Computed values

r2SCAN+rVV10 gives Re(0001) on Sn-ended Zr2SnC(0001) (211 MAX structure) an interfacial cleavage energy of 3.50 J m-2, an adhesion energy W_ad (capped at twice the metal's surface energy) of 3.50 J m-2, a contact angle (CA) of 84.8 deg and an interfacial spacing d of 2.36 angstrom.
r2SCAN+rVV10 with HSE06 band edges predicts that Pm-3m ScF3(110) on R-3 BaSnF6(01-12) has a valence band offset (ScF3 relative to BaSnF6) of -0.284 eV and a conduction band offset (ScF3 relative to BaSnF6) of 0.757 eV.